{"compound": "cubic Bi12Pt4La", "space_group": "No. 204", "method": "r2SCAN+rVV10", "shortest Pt–Bi bond length [Å]": 2.78, "shortest La–Bi bond length [Å]": 3.68}
{"compound": "monoclinic PuPa2Ca3P6", "space_group": "No. 12", "method": "r²SCAN", "plasma frequency ω_p [eV]": 1.47, "rms Fermi velocity ⟨v_F²⟩^(1/2) [×10⁵ m/s]": 1.90, "ρ_0λ product [×10⁻¹⁶ Ω m²]": 48.4, "ħω_p,min [eV]": 1.27, "maximum plasma energy ħω_p [eV]": 1.69, "resistivity scaling figure of merit ρλ for the best axis [×10⁻¹⁶ Ω m²]": 39.1}
{"compound": "orthorhombic PtMg2Sr", "space_group": "No. 63", "method": "r²SCAN", "absorptive part of the interband relative permittivity at 0.5 eV": 66, "absorptive part of the interband relative permittivity at 0.75 eV": 45, "absorptive part of the interband relative permittivity at 1 eV": 27, "absorptive part of the interband relative permittivity at 1.25 eV": 20, "absorptive part of the interband relative permittivity at 1.5 eV": 17, "absorptive part of the interband relative permittivity at 2 eV": 8.8}
{"compound": "orthorhombic RhHf4N2", "space_group": "No. 63", "method": "r²SCAN", "real part of the dielectric function at 633 nm": -2.3, "dielectric loss factor ε″ at 633 nm wavelength": 14}